First-principles data

Mg2HgZn2S5 (R3m) by PET-OMat-S (machine-learned potential) => shear modulus (Hill average) 21.78 GPa, Young's modulus (Hill average) 58.08 GPa, elastic constant C11 90.97 GPa, elastic constant C12 40.79 GPa, elastic constant C13 38.37 GPa, elastic constant C33 105.9 GPa
CaB2C2 (I4/mcm) by PET-OMAD-S (machine-learned potential) => shear modulus (Hill average) 99.71 GPa, Young's modulus (Hill average) 242.0 GPa, elastic constant C11 447.3 GPa, elastic constant C12 214.1 GPa, elastic constant C13 18.83 GPa, elastic constant C33 147.1 GPa
Y2RuFeZn (Imm2) by PET-OMat-S (machine-learned potential) => shear modulus (Hill average) 36.17 GPa, Young's modulus (Hill average) 96.59 GPa, Poisson's ratio (Hill average) 0.335, longitudinal speed of sound in a polycrystal 4.602 km/s, transverse speed of sound in a polycrystal 2.292 km/s, elastic Debye temperature 285.5 K
Au3Cu2In (P-6m2) by PET-OMat-S (machine-learned potential) => shear modulus (Hill average) 18.27 GPa, Young's modulus (Hill average) 51.81 GPa, elastic constant C11 111.3 GPa, elastic constant C12 93.50 GPa, elastic constant C13 101.9 GPa, elastic constant C33 155.1 GPa